First-principles data

| formula | symmetry | system | theory | result |
|---|---|---|---|---|
| BaSrZr2O6 | Imm2 | - | HSE06+BSE | Eb^exc of the direct-exciton ground state 0.513 eV; n at 589 nm including e–h interaction 2.213 |
| Mg2ScPb | P4/mmm | on the lattice of Mg2ScSn | HSE | wavenumber of the lowest-lying optical phonon at the Brillouin zone centre (negative if imaginary) 129.6 cm-1 |
| ordered Sr₂Zn₀.₅Cd₀.₅ | Cmmm | - | r2SCAN+SOC | DOS near EF (about ±0.4 eV) 0.852 states/eV per atom |
| NiSn₄ | I4/mmm | +1.2% biaxial strain in the (001) plane | r²SCAN | DOS near EF (about ±0.2 eV) 0.478 states/eV per atom; E(ε) − E(0) 3.246 meV atom⁻¹; mean in-plane normal stress in the tension-positive convention 1.673 GPa |